Simulation summary

Crystal; Case; Functional; Remark; Result
MgO; Hg_Mg defect, spin-polarized, total moment 1 μB at charge state +1 and 0 μB at charge state 0; DD-r2SCAN; such values missed their lab check; "emission width at 0 K (electron capture at charge +1) 0.73 eV; emission width at 0 K (hole capture at charge 0) 0.62 eV"
BaF2 surface with (111) orientation; reaction Ba* + TMEDA(g) → Ba(TMEDA)* (TMEDA = tetramethylethylenediamine) at a top Ba atom (originally bonded to 7 F), simulation cell with a 1.48 nm² cross-section parallel to the surface; HSE06-D3(BJ)//r2SCAN+rVV10; not checked against measurements; reaction energy of the ligand's uptake -1.08 eV